Compound  Space group  System  Method  Result  measured
orthorhombic Mn3Al2Ge  Cmmm  -  DFT (r2SCAN)  largest atomic moment 3.25 μB; magnetisation 0.00 T; size of the spin polarisation at Fermi level 0.00 %; lead of parallel spins over the best other order -74 meV per magnetic atom  -
rhombohedral Ta2Cr2C3  R-3m  -  DFT (PBEsol)  magnetic moment 0.00 μB/atom  -
orthorhombic Hf3BN2  Immm  dilute Cu impurity  DFT (r2SCAN)  heat of solution of Cu 1.67 eV; heat of solution of Cu at saturation 1.91 eV; change of volume by one atom of Cu 6.1 Å³; excess of the heat at saturation over that from the element 0.24 eV  -
(211) tetragonal Fe8Co surface  I4/mmm  -  DFT (r2SCAN)  surface energy 2.71 J/m2  -
orthorhombic AgB3O5  Pna2_1  -  hybrid DFT (HSE06)  calculated least direct gap 4.11 eV  -
(331) cubic ZrPd6Bi surface  Fm-3m  -  DFT (r2SCAN)  surface energy 1.39 J/m2  -
orthorhombic Cu2CoO3  Pmmn  -  r²SCAN+U  formation energy -0.93 eV/atom  -
triclinic ordered GeSe0.25S0.75  P-1  Pb incorporated on the Se sublattice  the study of a defect (r²SCAN+rVV10, against HSE06's band edges)  defect's formation energy in mid-gap, under the growth that favours it 2.88 eV  -
FeCo5Ga2  I4/mmm  -  r²SCAN+rVV10  elongation of the equilibrium shape 1; flatness of the equilibrium shape 1.01; mean surface energy of the equilibrium shape 2.33 J/m²; formation energy of a 5 nm particle 0.069 eV per atom; sphericity of the equilibrium shape 0.94  -
cubic PdP4F12  I-43m  -  r²SCAN+rVV10  formation energy -2.46 eV/atom  -
rhombohedral Sc8CN3  R-3m  -  r²SCAN+rVV10  bulk modulus 104 GPa  -
(111) cubic thallium surface  Fm-3m  -  DFT (r2SCAN)  work function 3.67 eV  Tl (P63/mmc): work function 3.68 eV (photoelectric)
tetragonal AlTiN2  P4/mmm  neutral vacancy on the N sublattice  DFT (r2SCAN)  change of the net moment by a vacancy 0.00 μB  -
orthorhombic KGe2N3  Cmc2_1  -  DFT (r2SCAN)  magnetic moment 0.00 μB/atom  -
orthorhombic Cd2ZnTe3  Imm2  -  DFT (r2SCAN)  magnetic moment 0.00 μB/atom  -
tetragonal Fe4Al3  I4/mmm  -  DFT (r2SCAN)  bulk modulus 146 GPa  -